Simulation summary

- RbW2O6 [Fm-3m, #225], +1.5% equibiaxial strain in (001): PBEsol DOS within ~0.2 eV of E_F 0.151 states/eV per atom, E_strain 9.917 meV/atom, average in-plane stress (σ_xx + σ_yy)/2 (tensile > 0) 8.133 GPa
- HfMoSe4 [P2/m, #10]: LDA DOS within ~0.2 eV of E_F 0.593 states/eV per atom